First-principles data

| formula | system | theory | remark | log10 of the uptake rate on oxidised Mo over that on SiO<sub>2</sub> at 150 °C |
|---|---|---|---|---|
| a-MoO<sub>3</sub> (4.1 OH/nm², model of Mo native oxide) vs. a-SiO<sub>2</sub> (4.1 OH/nm²) | initial uptake of tricarbonyl(trimethylenemethane)ruthenium with no inhibitor, precursor pressure of 10 Pa | transition-state theory on r2SCAN+rVV10 (no better than guessing on published processes) | this method missed its lab check on sticking probabilities; first steps on ideal surfaces, not a film's selectivity; one patch of a glass that a learned potential made; the reference surface relaxed to a lower form; the slab has a lower form; this approach missed its lab check on selectivity; uptake on oxidised Mo may be too low | 2.5 |